First-principles data

* cadmium telluride, Au_Cd, μ_tot(q = 0) = 1 μB, μ_tot(q = -1) = 0 μB: DD-r2SCAN (remark: such values missed their lab check) free-to-bound emission linewidth at 0 K (electron capture in charge state 0) 0.10 eV, emission FWHM at 0 K for hole capture in charge state -1 0.09 eV
* gas-phase CrO2Cl2 + (CH3)2NNH2 ⟶ CrO2(CH3N(CH3)NH)Cl + HCl: PW6B95-D3(BJ)//ωB97X-D3(BJ) (remark: the same calculation in ωB97M-V missed its lab check on activation energies; part of the path wasn't followed, so the barrier may be higher) enthalpic barrier at 298 K from infinitely separated reactants along the singlet reaction path 19.9 kJ mol⁻¹
* MgO (Fm-3m), F on O's site next to Ga on Mg's site, charge 0, atom: O with 1 Ga at 2.10 Å and 5 Mg at 2.11 to 2.14 Å, 2.1 Å from the defect: r²SCAN ground-state partial charge on oxygen from Bader analysis -1.60 e, O Bader charge variation ΔQ with respect to the perfect lattice 0.07 e
* non-crystalline In2O3, In atom (neighbours O at 2.15, 2.20, 2.26, 2.32 and 2.38 Å; H at 1.80 Å; nearest metal In at 3.33 Å; 1.8 Å from the defect) at an O vacancy holding one H (charge +1; as H on metal; the missing O was bonded to 4 In; nearest metals In at 2.0 Å, In at 2.4 Å, In at 2.5 Å, In at 2.6 Å and In at 3.4 Å): r2SCAN ΔSCF (remark: not checked against measurements; a learned potential made the glass; without the cell's charged background, about 0.2 eV higher per unit of positive charge) ΔBE(In 3d) relative to the In mean in the defect-free film 0.10 eV